Formula  Symmetry  System  Method  Remark  Result
bare hexagonal La2O3(0001)  -  band of the rock of CH3 bonded to N (mixed with the skeletal bend at N bonded to two C and two La; the 4th highest in wavenumber of 4 such; one mode per cell) at the reacting site after the step SiMe3(NMe2) → SiMe3* + NMe2*, 1.2 nm² cell  DFT (PBEsol)  not checked against measurements; the product may have lower forms; rough, from few k-points  infrared intensity per cell, sum of the two in-plane polarizations 1.3 km/mol
(10-11) symmetric tilt boundary of hcp ruthenium with tilt axis [1-210]  -  pulled along its normal at 0 K with the lateral lattice held, 28-site bicrystal 2.7 Å across at its narrowest with boundaries 14 Å apart, 450 eV cutoff, strain counted from the clean bicrystal's length  r2SCAN meta-GGA  not fully relaxed  centre-to-nearest-nucleus radius of the biggest void at 15% elongation 2.6 angstrom; maximum relative lateral slip of neighbor atoms at 15% strain 1.0 angstrom
the aqueous cleavage of the Si-O bond of Si(CH3)F2-OSiH3 (a cluster model of a low-k organosilicate) by F⁻  -  3 further explicit waters, etchant at 1 mol/L, associative path  ωB97M-V/SMD//B3LYP-D4  this method missed its lab check; the change with temperature is unreliable; rough, as its top isn't a saddle  Gibbs free energy barrier at 80 °C (largest rise from the reactants or any preceding minimum) 86.9 kJ mol⁻¹; log₁₀(k_TST/s⁻¹) per bond (80 °C, [etchant] = 1 M) 0.0
wurtzite aluminium nitride  P63mc  scandium–silicon defect pair (ScAl–SiAl), in its lowest form at each charge  DD-r²SCAN  not checked against measurements  trap level Et − Ev (+1/0) 5.65 eV; dε(+1/0)/dP, referenced to the VBM 13 meV/GPa; pressure dependence of the (+1/0) level depth below EC, d(EC − ET)/dP 30 meV/GPa
wurtzite gallium mononitride  P63mc  calcium–phosphorus defect pair (CaGa–PN), net spin 1 μB at charge 0 and 0 μB at charge -1  r²SCAN + one-dimensional multiphonon theory with HSE06 coupling  the pair isn't bound at some charges; from an extrapolated curve; other routes probably dominate; such values missed their lab check badly, and real capture can be far faster  hole capture cross-section σp at 300 K via direct multiphonon emission, defect charge q = -1 before capture 2.7e-16 cm²
Si–O bond scission by water in the low-k SiOCH cluster model Si(CH3)2F–OSiH3 under aqueous conditions  -  3 further explicit waters, in pure water, associative path  ωB97M-V/SMD//B3LYP-D4  this method missed its lab check; the change with temperature is unreliable  Gibbs free energy barrier at 80 °C (largest rise from the reactants or any preceding minimum) 104.0 kJ mol⁻¹; log10 of the reaction rate per bond in 1/s from the Eyring equation for pure water at 80 °C -2.5; Gibbs free energy barrier at 160 °C (largest rise from the reactants or any preceding minimum) 117.5 kJ mol⁻¹; log10 of the reaction rate per bond in 1/s from the Eyring equation for pure water at 160 °C -1.2
Hf(NEtMe)4 adsorbed on Si0.5Ge0.5(100), with OH on each dimer's Si and H on its Ge, on alternate sides of the row  -  coverage 0.41 per nm², intact  r²SCAN+rVV10  one random arrangement of the alloy; at best metastable, as a reacted form is lower in r2SCAN+rVV10  shortest donor-H-to-acceptor distance in O-H···N hydrogen bonds from the surface 1.82 angstrom; largest-magnitude change in Hf-N bond length on adsorption (signed) 0.048 angstrom; largest-magnitude change in C-N bond length on adsorption (signed) 0.022 angstrom
hydroxylated (-111) surface of monoclinic HfO2 with 2.3 terminal and 2.3 bridging OH groups per nm²  -  C atom (in C12H29N3Ta; bonded to 3 H and C; one of 7 alike) of the adsorbed product of the step O-H* + Ta(NtBu)(NEt2)3 → O-Ta(NtBu)(NEt2)2* + HNEt2, coverage 0.76 per nm²  r²SCAN+rVV10  the product may have lower forms  interatomic distance between bonded C and H atoms 1.09 angstrom; C–C bond length 1.52 angstrom; height above the topmost non-hydrogen atom of the adsorbate-free surface 2.5 angstrom
Si2N2O (disilicon dinitride oxide)  -  recoiling N atom, sinoite structure, axes c < b < a, bonded to 3 Si, 200-atom cell at 0 K, kicked along [-0.36 -1 0.1], 69° from pointing at a bonded neighbour, on a line that passes 0.2 Å from the O atom 4.1 Å ahead, one trajectory after a recoil of 17.2 eV  r²SCAN molecular dynamics  -  distance between the recoiling atom and its original site 25.71 fs into the recoil 2.57 angstrom; distance between the recoiling atom and its original site 40.55 fs into the recoil 3.10 angstrom; distance between the recoiling atom and its original site 60.74 fs into the recoil 3.10 angstrom; distance between the recoiling atom and its original site 88.81 fs into the recoil 3.00 angstrom; distance between the recoiling atom and its original site 130.91 fs into the recoil 3.70 angstrom; distance between the recoiling atom and its original site 195.95 fs into the recoil 3.99 angstrom
amorphous SiBCN with 8 at.% H (Si28B24N54C8H10 model)  -  one Xe atom, at one cell's lowest site, centred 2.94 Å from the nearest atom of the undisturbed glass, closest contact Xe to H 2.95 Å  r²SCAN+rVV10  not checked against measurements; the glass is a bond-switching model  solution energy (relative to the free gas, negative if bound) -0.53 eV; ZPE correction to E_sol 0.00 eV
amorphous Al2O3 with 7.2 OH groups/nm²  -  Mo atom (in a molecule with no bond to the surface; bonded to 12 C) of intact adsorbed Mo(C6H6)2, coverage 0.90 per nm²  HSE06 ΔSCF on r²SCAN+rVV10 geometries  not checked against measurements; one small patch, and a learned potential made the glass; the surface is metastable, as it has a lower form; less sure for a transition metal in a compound  Mo 3d5/2 binding energy shift relative to Mo bonded to 12 C in gas-phase Mo(C6H6)2 -0.52 eV
the reactant complex of the gas-phase reaction Ru(cyclo[CHCHCHCHN])(EtCp) + SiH(OSiH3)3 → RuH(cyclo[CHCHCHCHN]) + Si(OSiH3)3(cyclo[C(CH2CH3)CHCHCHCH])  -  singlet; second reactant: a molecular model of a hydride; surface modeled: silica  ωB97X-D3(BJ)  -  r(Ru–C) of the scissile bond 2.15 angstrom; Ru–C Mayer BO (bond cleaved in the reaction) 2.56; r(Si–H) of the scissile bond 1.47 angstrom; Si–H Mayer BO (bond cleaved in the reaction) 0.96; separation of the ruthenium and hydrogen atoms between which the reaction forms a bond 3.52 angstrom; Mayer bond order of the Ru–H bond formed in the reaction 0.00
4H-carborundum  -  boron–sulfur defect pair (BC–SC), 4H polytype, charge 0, spin 1/2, on the hexagonal site of C and the quasi-cubic site of C, about C1 symmetry, nucleus: C with 4 Si at 1.88 to 1.89 Å, 3.56 Å from the atom with the most spin  r²SCAN on HSE06 geometries  probably depends on the cell's size  Voronoi atomic spin population ρ 0.005 electrons
one monolayer of Si2STe in the SnS structure type, oriented with Si,S above and Si,Te below  -  in a form with the polar displacement along the diagonal, on its own relaxed lattice  r²SCAN+rVV10  not checked against measurements; the gap closes away from the polar form, so it's sensitive to the k-mesh  E − E_polar 114.37 meV per 4-atom cell
InGaZnO4 (indium gallium zinc oxide)  P2/m  lithium–zinc defect pair (LiZn–ZnGa), Ga and Zn ordered in rows, charge -1, spin 1/2, about C1 symmetry, nucleus: Zn with 4 O at 1.97 to 1.99 Å, 1.97 Å from the atom with the most spin  HSE06 hybrid DFT  the isotropic part lacks core polarization  ⁶⁷Zn Fermi contact parameter a -19.0 MHz; axial component (A∥ − A_iso)/2 of the ⁶⁷Zn hyperfine tensor -1.07 MHz
α-cristobalite SiO2(101) surface with 4.9 single silanol groups per nm²  -  band of the Hf-O stretch of O bonded to Hf and Zn (mixed with the motion of the slab's own bonds; one mode per cell) at the reacting site after the step Hf-O-H* + ZnEt2 → Hf-O-ZnEt* + C2H6 (earlier: HfCl4 binds at O-H and loses Cl as HCl, then H2O replaces the grafted group's Cl with OH, releasing HCl (three times)), 1.6 nm² cell  rev-vdW-DF2  the product may have lower forms  mean length of the bonds involved in the stretch 1.980 angstrom
barium-doped Hf0.5Zr0.5O2, antipolar orthorhombic phase (Pbca), 3.12% of cation sites doped, 1.56% of oxygen sites vacant as compensation  -  clamped to the polar phase's (111) plane at -3% biaxial strain, in its own lowest orientation, one quasi-random Zr16Hf15BaO63 cell  r²SCAN+rVV10  -  ECN(O) 3.3; mean interatomic distance from O to its bonded neighbors 2.118 angstrom
the reaction SiI3OCH(CH3)2* → CH3CH(CH3)O* + SiI3* on Si-terminated C49-TiSi2(021) (axes a < c < b)  -  -  harmonic transition-state theory on rev-vdW-DF2  this method missed its lab check on barriers; the surface itself rearranges; an adsorbate has partly split; only an estimate, as no saddle converged; further bonds break past the saddle  log10 of the reverse rate coefficient in s⁻¹ per surface site at 300 °C, for unit coverages of the reacting species -2.1
B_Ru substitutional defect in amorphous Ru70Ta30  -  mean over sites  RPBE on r²SCAN geometries  the same calculation in r2SCAN missed its lab check; a learned potential made the glass; some hops differ from the host atom's; sites were chosen for an easy hop of the host's atom  Q − Q_self for the vacancy hop, with Ru as the self-diffusing atom (barrier difference less binding) -0.31 eV
β-gallium sesquioxide  C2/m  iron–lithium defect pair (Fe_{Ga}–Li_{i}), in its lowest form at each charge  HSE06 hybrid DFT  the supercell may bias an open shell's anisotropy; not checked against measurements  lowest principal value of the force dipole tensor at defect charge q = +1, Fermi level at the top of the valence band (positive when it dilates the crystal) 2.8 eV; middle of the three eigenvalues of the elastic dipole P, charge state q = +1, Fermi level pinned at the VBM, P > 0 for expansion 6.8 eV; largest principal value of the elastic dipole tensor in charge state +1 with the Fermi level at the VBM (positive for lattice expansion) 13.0 eV
the gas-phase reaction Hf(CH3)2Cp2 + cyclo[OSiH2OSiH2OSiH2OSiH2] → Hf(OSiH2OSiH2OSiH2OSiH2(cyclo[CHCHCHCHCH]))(CH3)2Cp  -  second reactant: a molecular model of a siloxane ring of four Si; surface modeled: silica  r²SCAN-D4//ωB97X-D3(BJ)  not checked against measurements; another of the model's groups binds in the highest saddle, which may lie too low  ΔH‡ (298 K, singlet path, vs. separated reactants) 148.1 kJ mol⁻¹
CH3OH adsorbed on the Mo(321) surface precovered with 2.7 × 10^14 CH2CHCH2/cm²  -  1.11 nm² cell  rev-vdW-DF2  -  q_Bader(ads) -0.06 e; work-function difference between the surface with and without the adsorbate -0.41 eV; highest harmonic wavenumber of the adsorbate 3064 cm^-1
(-111)-oriented monoclinic ZrO2 after surface hydroxylation (4.5 × 10¹⁴ OH/cm² in bridging sites)  -  N atom (bonded to 2 C and Hf; one of 2 alike) of intact adsorbed Hf(NMe2)4, coverage 0.75 per nm²  PBEsol ΔSCF on r²SCAN+rVV10 geometries  its lab check passed, but had no case like this; a bond of the surface opens  BE(N 1s) relative to E_vac of the surface prior to adsorption (single-line experimental calibration) 402.39 eV
ordered Mg0.5Zn0.5Se  P-4m2  substitutional palladium impurity at the magnesium site (PdMg), an ordered alloy  HSE06 hybrid DFT  less sure for a partly filled d or f shell; the host's gap may be too narrow  trap level Et − Ev (+1/0) 0.61 eV; trap depth Ec − Et (+1/0) 2.33 eV; trap level Et − Ev (0/-1) 1.60 eV; trap depth Ec − Et (0/-1) 1.35 eV
the aqueous cleavage of the Si-Ge bond of Si(GeH3)2(OH)-GeH3 (a cluster model of SiGe) by water (helped by H3PO4)  -  3 further explicit waters, etchant at 1 mol/L, direct path with no adduct  PBE0-D3(BJ)/SMD//B3LYP-D4  this method missed its lab check  ΔG of the reactant complex vs. separated reactants (25 °C) 1.9 kJ mol⁻¹; Gibbs free energy of the first transition state (Si–O formation, Si–Ge cleavage and H transfer) relative to the separated reactants at 25 °C 96.4 kJ mol⁻¹; intermediate free energy referenced to the free reactants (bond broken, entering group bonded to the centre, 25 °C) 79.3 kJ mol⁻¹; Gibbs free energy change from the isolated reactants to the second transition state (involving 2 H transfers) at 25 °C 75.6 kJ mol⁻¹; G(product complex) − G(separated reactants) at 25 °C -38.4 kJ mol⁻¹
rutile titanium(IV) oxide  -  gallium–vacancy defect pair (GaTi–VO), charge 0, spin 1/2, about C1 symmetry, nucleus: Ga with 5 O at 1.83 to 1.95 Å, part of the defect, 7.3 Å from the atom with the most spin  DD-PBE0 on HSE06 geometries  the defect's images may have set the spin's place  e²qQ/h for ⁶⁹Ga 14.4 MHz; Voronoi atomic spin population ρ 0.000 electrons
antiparallel bilayer of GeI2 with its top layer displaced by 5/12 of the long cell diagonal from AbC CbA stacking  -  sites lettered from the bottom, anions in capitals, AbC AcB is at 1/3  r²SCAN+rVV10  not checked against measurements  relative stacking energy (AbC AcB set to zero) 8.84 meV per unit cell; interlayer gap Δz between the interfacial atomic planes 3.506 angstrom; electrostatic potential difference (vacuum above minus vacuum below) 3.9 mV
zinc- and hafnium-codoped wurtzite AlN, with 8.33% and 8.33% of cation sites occupied, respectively  -  (0001) film at -2% biaxial strain, one quasi-random Al40Zn4Hf4N48 cell, uniform polarization reversal through the layered hexagonal structure  r2SCAN meta-GGA  not checked against measurements  energy barrier for polarization reversal 508.8 meV per formula unit; end-point energy difference of the switching path (final minus initial) at fixed dopant arrangement 4.6 meV per formula unit; Ps along c (ΔP/2) 136.1 μC cm⁻²
gas-phase abstraction Rh(EtCp)(cod) + CH3 → Rh(cyclo[C(CHCH3)CHCHCHCH])(cod) + CH4  -  cod: 1,5-cyclooctadiene  PBE0-D3(BJ)//ωB97X-D3(BJ)  the same calculation in ωB97M-V missed its lab check on activation energies  activation enthalpy at 298 K relative to the separated reactants on the doublet surface 22.6 kJ mol⁻¹
zinc-blende GaAs  F-43m  Zn on Ga's site next to a vacancy of Ga, net spin 2 μB at charge 0 and 1 μB at charge -1  DD-r²SCAN  the same atoms are lower as another defect; it has rearranged away from the named sites  generalised configuration coordinate offset ΔQ between the 0 and -1 charge states 13.53 amu^½ Å; maximum displacement of any atom between the q = 0 and q = -1 geometries 1.34 angstrom
additional F atom adsorbed on the Si-terminated (112) surface of tetragonal MoSi2 carrying 16.9 preadsorbed F per nm²  -  1.24 nm² cell  optB88-vdW//rev-vdW-DF2  the same calculation in rev-vdW-DF2 missed its lab check on clean surfaces; the surface itself rearranges; the layer has a lower arrangement that the search missed; may include a further rebuilding of the surface  adsorption energy (negative values indicate binding) -4.61 eV; ΔΔE_ads vs. clean surface (positive = weaker binding) 0.99 eV
H2O2-induced Ge–N bond breaking without O–O dissociation at an oxidized germanium nitride surface in water (cluster model: GeF3-NHGe(OH)3)  -  3 further explicit waters, etchant at 1 mol/L, associative path  ωB97M-V/SMD//B3LYP-D4  this method missed its lab check; no saddle was found, so a constrained structure stands in for it  electronic energy of transition state 6 with respect to the isolated reactants, Ge-N cleavage -68.3 kJ mol⁻¹